DFT results

formula  system  theory  remark  ¹⁷O quadrupole coupling constant (C_Q) [MHz]
low-density amorphous InGaZnO4 (5.53 g/cm³)  O atom (bonded to 1 Ga and 3 Zn; 3.00 Å from the defect) at an O vacancy (charge 0; the missing O was bonded to 1 In, 1 Ga and 1 Zn; nearest metals Ga at 1.5 Å, Zn at 1.7 Å, In at 2.1 Å, Ga at 2.8 Å and Ga at 3.3 Å)  HSE06 on r²SCAN geometries  such values missed their lab check; a learned potential made the glass  -2.31